compound	case	theory	remark	result
InP	defect pair of indium-site boron and a hydrogen interstitial defect, charge -1, atom: P with 1 B at 2.05 Å and 3 In at 2.57 to 2.60 Å, 2.0 Å from the defect	r²SCAN ΔSCF	such values missed their lab check, which had only other elements; one k-point can split like atoms by about 0.3 eV	P 2p core-level shift relative to the perfect crystal -0.01 eV; initial-state contribution to the P 2p core-level shift relative to the perfect crystal -0.02 eV; screening contribution to the P 2p binding-energy shift with respect to the pristine crystal 0.01 eV
GaP	gallium-site ruthenium, charge +1, atom: P with 1 Ru at 2.27 Å and 3 Ga at 2.41 Å, 2.3 Å from the defect	HSE06 ΔSCF on r²SCAN geometries	such values missed their lab check, which had only other elements; one k-point can split like atoms by about 0.3 eV	P 2p core-level shift relative to the perfect crystal 0.58 eV